r²SCAN+rVV10 shifted to the HSE06 gap run on KSmIn2Br6 [R3] finished: refractive index at 589 nm (across c) = 2.06, refractive index at 589 nm (along c) = 2.02
r2SCAN run on Zr2V4Si3C3 [C2/c, #15] finished: plasma frequency = 2.27 eV, rms Fermi velocity = 1.92 ×10⁵ m/s, resistivity times mean free path = 20.5 ×10⁻¹⁶ Ω m², lowest plasma frequency = 1.84 eV, highest plasma frequency = 2.68 eV, resistivity times mean free path along best axis = 15.5 ×10⁻¹⁶ Ω m²
r2SCAN run on Gd2MgIrO6 [P2_1/c, #14] finished: energy above hull = 13 meV/atom, cohesive energy = 6.14 eV/atom, density = 8.90 g/cm³, formation energy with spin-orbit coupling = -2.758 eV/atom
r2SCAN run on LaYPt2Ge4 [Immm] finished: mean Bader basin volume (La) = 22.3 Å³, mean Bader basin volume (Y) = 14.8 Å³, mean Bader basin volume (Pt) = 23.2 Å³, mean Bader basin volume (Ge) = 19.2 Å³
r2SCAN run on SrEr2O4 [Pnma, #62] finished: shear modulus = 74.4 GPa, Young's modulus = 188 GPa, Poisson ratio = 0.26, density = 8.13 g/cm³, hydrostatic bulk modulus = 128 GPa, universal anisotropy index = 0.16
r²SCAN+rVV10 run on Rb3Ac2NpS6 [C2/m] finished: magnetic moment = 0.00 μB/atom
r2SCAN run on Ti4Ir5Ga [P4/mmm] finished: mean interband ε2 from 800 to 2500 nm = 19
r²SCAN+U run on Gd2MnSbO7 [Imma, #74] finished: energy above hull = 9 meV/atom, density = 7.29 g/cm³, formation energy with spin-orbit coupling = -2.814 eV/atom
HSE06 run on HgVBr3 [P-1, #2] finished: computed band gap = 0.34 eV
r²SCAN+rVV10 run on LaSbS2Br2 [P2_1/c, #14] finished: electron effective mass = 3.00 m_e
r²SCAN+U run on Ba2BiFeO5 [Cmc2_1, #36] finished: mean Bader basin volume (Ba) = 23.9 Å³, mean Bader basin volume (Bi) = 19.9 Å³, mean Bader basin volume (Fe) = 10.2 Å³, mean Bader basin volume (O) = 15.9 Å³
r²SCAN shifted to the HSE06 gap run on Li2BaCaP2 [P-3m1, #164] finished: refractive index at long wavelengths = 2.72, electronic permittivity = 7.40, refractive index at 589 nm = 3.21, birefringence at long wavelengths = 0.202, birefringence at 589 nm = 0.390, onset of direct absorption at 1 per μm = 1.76 eV